First-principles data

Li7Hf14N18 (P-31m) by r2SCAN => volumetric mass density 10.99 g cm⁻³, E_compound − E_competing phases 27 meV per atom, cohesive energy 6.45 eV per atom, DOS(EF) 0.17 per eV per atom